Simulation summary

Compound  Symmetry  System  Functional  Computed bandgap energy [eV]
ZrCuGeAs  P4/nmm  (100) surface, 5.5 Å film  optPBE-vdW  0.00
AuSb2S2  P21/m  sheet, 2 layers  rVV10  0.00
Ga₃MnCa₃Ge₂  P6̄2m, #189  -  GGA-PBEsol  0.00
Al₅Ga  P6̄m2, #187  (112̄0) slab, film 4.3 angstroms in thickness  HISS+SOC  0.00